Cl segregant at the Σ3 (111)[1-10] STGB in bcc W, one solute atom per 0.70 nm² by RPBE (remark: only its sign in r2SCAN was checked against measurements) -> ΔW_sep per solute atom (Rice-Wang), solute at the most stable site of either fracture surface, negative for embrittlement -4.98 eV
Al(iPr-amd) adsorbed on Al/Cu-terminated η2-CuAl(001) (axes b < c < a), iPr-amd: N,N'-diisopropylacetamidinate by rev-vdW-DF2 (remark: this method missed its lab check) -> formation energy ΔEf with respect to solid aluminum and gaseous CH4, NH3 and H2 5.11 eV
gaseous Ti(vinyl)(NMe2)3, name: tris(dimethylamido)(vinyl)titanium by binary-encounter-Bethe (BEB) theory on G0W0 levels//ωB97X-D3(BJ) (remark: not checked against measurements) -> total electron-impact ionization cross section at 70 eV 36.6 Å², total electron-impact ionization cross section at 100 eV 35.4 Å², total electron-impact ionization cross section at 200 eV 28.0 Å², total electron-impact ionization cross section at 500 eV 16.4 Å², total electron-impact ionization cross section at 1000 eV 9.91 Å²
bare (111)-oriented aluminum surface, ordered monolayer of the thiol C7H8S (R-SH → RS* + ½ H2, R = benzyl), 3.63 molecules per nm², 1 per cell by optB88-vdW on rev-vdW-DF2 geometries (remark: not checked against measurements; a thicker slab binds a little more weakly) -> per-molecule reaction energy ΔEr (from the uncoated surface and gaseous reactant, ΔEr < 0 favorable) -1.76 eV
H-saturated Si(100)-2×1 (two H per dimer, one on each Si), band of the rock of BH2 bonded to B (mixed with the wag of H bonded to two B; one mode per cell) at the reacting site after the step Si-H* + B2H6 → Si-B2H5* + H2, 1.2 nm² cell by r2SCAN+rVV10 (remark: the product may have lower forms) -> harmonic frequency 885 cm^-1, harmonic wavenumber with deuterium substituted for hydrogen 659 cm^-1
interstitial Ga atom in the vicinity of the a-HfO2/a-InGaZn4O7 interface, 4.0 Å into the amorphous InGaZn4O7 from interface 2, bonded to 5 O at charge +3 by r2SCAN (remark: one site in one model; shallow levels aren't counted; includes a wider rearrangement of the stack) -> most stable charge state over the full EF range of the a-InGaZn4O7 bandgap 3 e
La-doped polar orthorhombic HfO2 (Pca2₁) with La on 6.25% of cation sites and charge-compensating vacancies on 1.56% of O sites, (111) film at -3% biaxial strain, one quasi-random Hf30La2O63 cell, uniform polarization reversal with the polar and spacer layers swapping roles by r2SCAN+rVV10 (remark: this method missed its lab check; real films switch at far lower fields) -> Ec,int from the path's maximum slope, forward direction 8.1 MV/cm, intrinsic coercive field for backward switching, from the steepest slope of the energy path 7.5 MV/cm
gaseous GaMe2(NC4H8), name: dimethyl(pyrrolidino)gallium by binary-encounter-Bethe (BEB) theory on G0W0 levels//ωB97X-D3(BJ) (remark: not checked against measurements) -> rate coefficient for ionization by electron impact (Maxwell–Boltzmann distribution, k_BT_e = 2 eV) 7.1e-16 m³/s, rate coefficient for ionization by electron impact (Maxwell–Boltzmann distribution, k_BT_e = 3 eV) 5.2e-15 m³/s, rate coefficient for ionization by electron impact (Maxwell–Boltzmann distribution, k_BT_e = 5 eV) 3.2e-14 m³/s, rate coefficient for ionization by electron impact (Maxwell–Boltzmann distribution, k_BT_e = 10 eV) 1.7e-13 m³/s
bare (111)-oriented gold surface, ordered monolayer of the carboxylic acid C8H8O2 (R-COOH → RCOO* + ½ H2, R = benzyl), 3.92 molecules per nm², 2 per cell by optB88-vdW on rev-vdW-DF2 geometries (remark: this kind of calculation missed its lab check; such changes were mostly too negative; noisy by about 0.05 eV; without the herringbone reconstruction) -> work function difference (coated minus uncoated) -0.60 eV
metal-ferroelectric-metal stack of (001)-oriented P4mm BaTiO3 and Pt(001) electrodes at zero bias, 17 cation planes thick, ending in TiO2, fcc Pt strained to fit the film, abrupt single-domain model, with Nb in place of all the outermost cations at its top interface, polarized toward the top interface by r2SCAN+rVV10 (remark: not checked against measurements) -> out-of-plane zero-field polarization of the structure at the film center 36.5 μC/cm², D-field in the middle of the film 37.0 μC/cm², out-of-plane strain at the film centre with respect to bulk constrained to the same in-plane lattice 0.2 %, avg. out-of-plane polar cation–anion offset (bulk) 0.14 Å
the reaction SiCl2I2* → SiClI2* + Cl* on Si-terminated Mo5Si3(110) by optB88-vdW//rev-vdW-DF2 (remark: not checked against measurements) -> reaction energy at infinite separation of the adsorbed species -1.72 eV
rutile TiO2 [P42/mnm, no. 136], substitutional gallium on the titanium site complexed with substitutional gallium on the titanium site, charge -1, spin 1/2, about C2 symmetry by r2SCAN on HSE06 geometries (remark: this charge is never the stable one) -> spin population summed over all Ga atoms -0.01 electrons, spin population summed over all O atoms 1.07 electrons, spin population summed over all Ti atoms -0.06 electrons
reaction Ni(iPr-dad)2* → Ni(iPr-dad)* + iPr-dad* on Ni/Si-terminated NiSi(111) precovered with 3.9 Cl per nm², 1.54 nm² cell, iPr-dad: 1,4-diisopropyl-1,4-diazabutadiene by rev-vdW-DF2 (remark: the search may have missed a lower arrangement of the layer) -> Ni-N bond length in the transition state (breaking bond) 2.91 Å, abs(ν_imag) at the TS, rigid slab 91 cm^-1, net adsorbate charge at the transition state from Bader analysis 0.76 e, zero-point energy correction to the forward activation energy -0.08 eV
B in-diffusion saddle point at the (100)-oriented Ir surface, 1.7 B atoms/nm², between its most stable site up to 2.15 Å deep and that 2.15 to 4.3 Å deep by rev-vdW-DF2 (remark: the real surface reconstructs, unlike this one; the saddle leads to a state with a displaced host atom) -> height of B relative to the top atomic plane of the clean surface -0.25 Å, closest boron–iridium contact distance 1.99 Å, B Bader charge 0.54 e
the reaction MoOCl4(g) + Si2Cl6(g) + 6 H2(g) → MoSi2(s) + 10 HCl(g) + H2O(g) by CCSD(T) with measured sublimation enthalpies and rev-vdW-DF2's formation energy of the solid -> enthalpy change of the reaction at 298 K 1.72 eV
cleavage of the Zr–O bond by aqueous F⁻ in the Zr(OH)3-OZr(OH)3 cluster model of ZrO2, 2 further explicit waters, etchant at 1 mol/L, a path on which the metal first binds the new group by ωB97M-V/SMD//B3LYP-D4 (remark: this method missed its lab check; the metal has fewer neighbors than in many solids, so may react far more easily than its film; the metal may hold too few waters; ωB97M-V's barriers on metals are below measured ones; forms with a further bridge, which can be much lower, were left out) -> activation free energy at 25 °C (largest rise from the reactants or any earlier minimum) 53.6 kJ/mol, log10 of the Eyring rate constant per bond (s⁻¹) at 25 °C and 1 M etchant 3.4
β-SiC, substitutional manganese on the silicon site, 3C polytype, charge -2, spin 5/2, about Td symmetry, nucleus: C with 4 Si at 1.88 to 1.90 Å, 3.61 Å from the atom with the most spin, mean of 12 alike by PBEsol on HSE06 geometries -> ¹³C Fermi contact term a 1.10 MHz, anisotropic ¹³C HFC A_aniso (A∥ = A_iso + 2A_aniso) 0.31 MHz, net unpaired spin inside the atomic Voronoi polyhedron 0.007 electrons
Hf-O bond breaking by H3PO4(aq) in HfO2 modeled as a Hf(OH)3-OHf(OH)3 cluster, 2 further explicit waters, etchant at 1 mol/L, a path on which the metal first binds the new group by PBE0-D3(BJ)/SMD//B3LYP-D4 (remark: this method missed its lab check; the metal has fewer neighbors than in many solids, so may react far more easily than its film; the metal may hold too few waters; ωB97M-V's barriers on metals are below measured ones; forms with a further bridge, which can be much lower, were left out) -> activation free energy at 25 °C (largest rise from the reactants or any earlier minimum) 44.2 kJ/mol, log10 of the Eyring rate constant per bond (s⁻¹) at 25 °C and 1 M etchant 5.0
ZnO (space group P63mc) with 2.08% Ce occupancy of the Zn sites (8.8×10²⁰ Ce atoms per cm³), periodic array of neutral dopants, at the undoped r2SCAN lattice, site symmetry m, no spin-orbit coupling by TASK on r2SCAN geometries (remark: the same calculation in HSE06 missed its lab check; another form is close in energy, and other methods may prefer it; the relaxation didn't fully converge) -> absorption-edge blueshift of the pristine host in the rigid-band approximation (RBA) at equivalent electron doping 1.097 eV, optical mass for the same number of electrons added to the frozen bands of the undoped host 0.432 m₀, unscreened plasma energy of the undoped host in the rigid-band approximation at the same electron concentration 1.68 eV
ordered In0.25Al0.75P [P-43m, no. 215], substitutional silicon on the phosphorus site, an ordered alloy by G₀W₀@r2SCAN + r2SCAN relaxation energies (remark: the host's gap may be too narrow; not converged with the cell's size; not checked against measurements) -> charge-state transition level (+/0) referenced to the VBM 0.34 eV, charge-state transition level (0/-) referenced to the VBM 0.80 eV
a-HfO2 on monolayer MoS2, O atom (bonded to 2 Hf at 1.92 to 1.96 Å with an angle of 137°; 4.7 Å from the defect's centre; 6.5 Å into the amorphous HfO2 from the other interface) at an O vacancy (charge 0; 5.1 Å into the amorphous HfO2 from the interface) in a stack by HSE06 ΔSCF on HSE06+D3(BJ) geometries (remark: atoms' shifts narrowly missed their lab check; one small model of the interface) -> EB(O 1s, with defect) − EB(O 1s, same atom without defect) -0.02 eV
TaSi2 [P6222, no. 180], oxygen at an interstitial site, under 1 bar of O2, if no compound forms by r2SCAN+rVV10 on rescaled r2SCAN geometries (remark: not checked against measurements) -> log10 of the oxygen solubility (atoms per host atom) at 100 °C -2.6, log10 of the oxygen solubility (atoms per host atom) at 400 °C -3.5, log10 of the oxygen solubility (atoms per host atom) at 800 °C -3.9
baddeleyite-type HfO2, substitutional tungsten on the hafnium site complexed with substitutional tin on the hafnium site, charge -2, spin 1, about C1 symmetry, nucleus: W with 7 O at 1.97 to 2.21 Å, part of the defect and with the most spin by DD-PBE0 on HSE06 geometries (remark: transition-metal guests' couplings missed their lab check; the orbital term is left out, and may be large; the isotropic part lacks core polarization) -> dipolar hyperfine constant T(¹⁸³W) (A∥ = A_iso + 2T) -9.86 MHz
ZnInGaO4 [R3m, no. 160], V_O, ordered model, (1 Ga + 3 In)-coordinated O site, charge +2 by HSE06 (partly with r2SCAN force constants) + T-matrix (remark: not checked against measurements; the defect's scattering is probably a little low; a charged defect's resonance can depend on the cell's size; the real, disordered material conducts heat much less well; a lower structure may have been missed; this charge state may not be the stable one) -> lowest phonon scattering resonance frequency (sharp or broad) from phase-shift analysis 2.5 THz